Simulation summary

C<sub>6</sub>Nb<sub>9</sub>Sn<sub>4</sub> (R-3m)
functional: r²SCAN+rVV10
magnetic moment: 0.00 μB per atom